1. CoMn3Ni4 in P4/mmm, no. 123, +0.8% uniaxial strain along [110]: MEAM (force field) (remark: not the ground state) lowest Γ-point phonon frequency excluding acoustic modes (imaginary reported as negative) 66.78 cm⁻¹
2. wurtzite-stannite MgCu2SiS4, -3.6% biaxial strain in the (010) plane: r2SCAN lowest Γ-point phonon frequency excluding acoustic modes (imaginary reported as negative) 55.16 cm⁻¹, average high-frequency dielectric constant 6.139, mean long-wavelength refractive index 2.478
3. Zr2Pt2GaBi in I-42d, no. 122: PET-OMat-S (machine-learned potential) lowest Γ-point phonon frequency excluding acoustic modes (imaginary reported as negative) 81.53 cm⁻¹, mean κ_lat (T = 300 K) 7.380 W/m·K, in-plane (⊥ c) lattice thermal conductivity at 300 K 7.546 W/m·K, lattice contribution to the c-axis thermal conductivity at 300 K 7.048 W/m·K, directionally averaged lattice thermal conductivity at 300 K without isotope scattering 7.449 W/m·K
4. Al4P3Sb in P3m1, no. 156: MACE-MPA-0 (machine-learned potential) lowest Γ-point phonon frequency excluding acoustic modes (imaginary reported as negative) 59.43 cm⁻¹
5. Ga3AlB3N7 in R3m, at 8 GPa: r2SCAN lowest Γ-point phonon frequency excluding acoustic modes (imaginary reported as negative) 82.60 cm⁻¹, mean κ_lat (T = 300 K) 12.14 W/m·K, in-plane (⊥ c) lattice thermal conductivity at 300 K 8.984 W/m·K, lattice contribution to the c-axis thermal conductivity at 300 K 18.45 W/m·K, directionally averaged lattice thermal conductivity at 300 K without isotope scattering 12.30 W/m·K
6. InGa5P3Sb3 in P3m1, no. 156, at 1 GPa: r2SCAN lowest Γ-point phonon frequency excluding acoustic modes (imaginary reported as negative) 27.23 cm⁻¹
7. CuHg2InSe4 in I-4, no. 82, +1% biaxial strain in the (001) plane: BEEF-vdW lowest Γ-point phonon frequency excluding acoustic modes (imaginary reported as negative) 27.05 cm⁻¹
8. YZnPO in R-3m, no. 166: r2SCAN lowest Γ-point phonon frequency excluding acoustic modes (imaginary reported as negative) 85.89 cm⁻¹
9. Tl2CdZnF6 in Fm-3m: PBEsol lowest Γ-point phonon frequency excluding acoustic modes (imaginary reported as negative) -29.18 cm⁻¹, average high-frequency dielectric constant 3.437, mean long-wavelength refractive index 1.854, linear birefringence (e-ray index minus o-ray index) 0.000
10. WC-type niobium mononitride, -2% uniaxial strain along [11-20]: PET-OMat-S (machine-learned potential) lowest Γ-point phonon frequency excluding acoustic modes (imaginary reported as negative) 520.5 cm⁻¹
11. Cs2AgBiBr6 in Fm-3m, at 2 GPa: PBEsol lowest Γ-point phonon frequency excluding acoustic modes (imaginary reported as negative) -25.64 cm⁻¹
12. PbGe8Si3 in P3m1, no. 156, +0.75% shear strain between [1-100] and [11-20]: MACE-MPA-0 (machine-learned potential) lowest Γ-point phonon frequency excluding acoustic modes (imaginary reported as negative) 33.22 cm⁻¹